Simulation summary

MACE-MPA-0 (machine-learned potential) predicts that ordered Hf<sub>0.5</sub>Zr<sub>0.5</sub>SiO<sub>4</sub> [I-4m2] has a volume of 11.2 Å³ per atom.

DFT (PBEsol) predicts that O<sub>8</sub>SnTi<sub>3</sub> [P3m1] has a volume of 25.4 Å³ per atom.